Compound; System; Method; Remark; ⁷¹Ga quadrupolar coupling constant C_Q [MHz]; Quadrupole asymmetry parameter η
amorphous InGaZnO4 (cooled at 3 K/ps); "Ga atom (with a share of the trapped electrons; neighbours O at 1.84, 1.86 and 1.92 Å; nearest metal In at 2.63 Å; 1.71 Å from the defect) at an O vacancy holding one H (charge -1; as H on metal; the missing O was bonded to 2 In, 1 Ga and 1 Zn; nearest metals Zn at 1.7 Å, Ga at 1.7 Å, In at 2.0 Å, In at 2.3 Å and Zn at 3.2 Å)"; HSE06 on r2SCAN geometries; "such values missed their lab check; a learned potential made the glass; it may ionize in a larger cell; metals trap two of the electrons, and in HSE06 such forms are almost never as stable as charge +1"; 14.5; 0.41